Calculated properties

Formula	Method	Remark	log10 of the desorption rate constant in s⁻¹ at 200 °C	log10 of the desorption rate constant in s⁻¹ at 300 °C	log10 of the desorption rate constant in s⁻¹ at 400 °C
Al(CH3CH(CH2)CH3)2(CH3CH(CH3)O) adsorbed on Al-terminated Al3Ti(110)	detailed balance with unit sticking on rev-vdW-DF2	this method missed its lab check on binding energies; some starts fell apart, so it may be short-lived	-1.8	1.8	4.3
atomic Cl adsorbed on Si/Ti-terminated C54-TiSi2(131) (axes a < b < c)	detailed balance with unit sticking on rev-vdW-DF2	this method missed its lab check on binding energies	-31.3	-23.4	-17.9